Computed values

## monoclinic HfO2 (-111) surface after fluorination (18.3 × 10¹⁴ F atoms/cm²), C atom (bonded to 4 C) of intact adsorbed dicobalt hexacarbonyl tert-butylacetylene, surface coverage 0.76 nm⁻²
HSE06 ΔSCF on r2SCAN+rVV10 geometries results
remark: not checked against measurements; the surface is metastable, as it has a lower form; a bond of the surface opens; less sure, as electrons probably drifted into a level that the hole pulls down
core-level C 1s binding-energy shift (relative to C bonded to 4 C in gaseous CCTBA): 0.15 eV